one-shot HSE06 on r2SCAN+rVV10 orbitals and geometries gives a free-standing (-111) film of 5 cation layers cut from monoclinic (P21/c) Hf0.5Zr0.5O2 (Hf and Zr in alternate planes, with 1 H2O taken up on each face per 44 Å² cell) (remark: not checked against measurements; sensitive to the arrangement of H; the k-mesh can miss a band edge) an ionisation energy (face with the higher vacuum level) of 7.74 eV, an ionisation energy (face with the lower vacuum level) of 7.18 eV, an electron affinity (face with the higher vacuum level) of 2.21 eV, an electron affinity (face with the lower vacuum level) of 1.64 eV and a calculated band gap (counting any surface states) of 5.5 eV.

one-shot HSE06 on r2SCAN+rVV10 orbitals and geometries gives a free-standing (011) film of 8 cation layers cut from polar orthorhombic (Pca21) ZrO2 (polar axis c, with 1 × (NH2⁻ added on the positive face and H⁺ added on the negative face) per 38 Å² cell) (remark: this method missed its lab check; sensitive to the arrangement of H; the k-mesh can miss a band edge) an ionisation energy (from the bulk band edge, polarization's positive face) of 7.71 eV and an ionisation energy (from the bulk band edge, polarization's negative face) of 6.87 eV.

r2SCAN+rVV10 gives a free-standing (101) slab of tetragonal (P42/nmc) HfO2 with 5 cation layers (both surfaces with 2 × (2 F in place of one O) per 45 Å² cell each, indexed to a 3.6 Å × 3.6 Å × 5.2 Å cell) (remark: the same calculation in HSE06 missed its lab check; it may have no barrier to the lower form; only metastable; the k-mesh can miss a band edge) an ionisation energy (from the bulk band edge, mean of both faces) of 9.21 eV.